At the DFT-r2SCAN level, the Σ73 (11 5 0)[001] symmetric tilt grain boundary in bcc W shows a nearest-neighbor W-W distance (shortest) of 2.45 angstrom.